In3Pd2Sc3 in P-62m, No. 189 by OFR2 → density of states within about 0.2 eV of the Fermi energy 0.597 states/eV per atom